First-principles data

Within MACE-MPA-0 (machine-learned potential), rhombohedral YScO3 (R-3c, no. 167) is found to have a volume of 13 Å^3/atom. rhombohedral GaB4N3P2 (R3m, no. 160) was studied in PET-OMAD-S (machine-learned potential) (remark: without LO-TO splitting), where its maximum zone-center phonon frequency (no LO-TO splitting) equals 1112 cm⁻¹. Within PBEsol, a freestanding sheet of Sc2SeTe2 (remark: doubtful) is found to have an ionization energy of 5.3 eV. monoclinic SiGe5N8 (Pm, no. 6) (+1.6% biaxial strain in the (001) plane, other dimensions held) was studied in r²SCAN, where its mean in-plane normal stress in the tension-positive convention equals 7.457 GPa. rhombohedral BaCaF2Cl2 (R-3m, no. 166) was studied in PBE (remark: doubtful), where its hole conductivity effective mass (directional harmonic mean) equals 4.375 m₀. orthorhombic Li2Ag2Sn2Sb3As (Fmm2, no. 42) (-2.4% biaxial strain in the (100) plane) was studied in SCAN (remark: doubtful), where its average DOS within approximately ±0.2 eV of the Fermi level equals 0.159 states/eV per atom. trigonal Mg6S5Se (P3m1, no. 156) (-1% biaxial strain in the (10-10) plane) was studied in SCAN, where its calculated electronic band gap equals 3.4 eV. Within PBEsol, CaPbZr2O6 (P4mm) is found to have a volume of 14 Å^3/atom.